Calculated properties

| compound | space group | system | functional | calculated E_gap [eV] | expt. |
|---|---|---|---|---|---|
| Zn2Si | #225 | (001) plane strained biaxially by -1% | HSE | 0.00 | - |
| Li2InGaSe2Te2 | C2 | - | B3PW91 | 2.85 | - |
| 2H-ScCuO2 | - | - | r²SCAN | 2.57 | ScCuO2 (phase not stated): optical gap = 3.3 eV |
| TiPtNiZn | #119 | uniaxial [100] strain of -2.25% | MGGAC | 0.00 | - |
| CSi9 | #82 | - | MS1 | 1.27 | - |
| Ta2WO8 | #8 | - | HSE | 3.01 | - |
| rock-salt calcia | #225 | - | GW (G₀W₀@PBE) | 5.80 | band gap = 6.9 eV (direct, from optical data) |
| MgNiCuSn | #216 | - | r²SCAN+rVV10 | 0.00 | - |
| YScZn4 | #12 | - | HSE | 0.00 | - |
| Mg3CdCu2 | P4/mmm | - | r²SCAN+SOC | 0.00 | - |
| VIrCo | #194 | (0001) plane strained biaxially by +1.5% | PBEsol+DMFT | 0.00 | - |
| In3Ga3AlP7 | #160 | - | HSE12 | 2.08 | - |